Crystal, Space group, Functional, Remark, Total magnetic moment per atom [μB per atom]
Cd1 Mn1 O3, Fd-3m, DFT (PBE), -, 0.0
Be2 Mg1 N2, P-3m1, r2SCAN+rVV10, -, 0.0
Cr1 Mn1 O4 Tl1, P1, r2SCAN+rVV10, the magnetic order is undecided, 0.3
Li2Ni7Si3, I4/mmm, DFT (r2SCAN), -, 0.0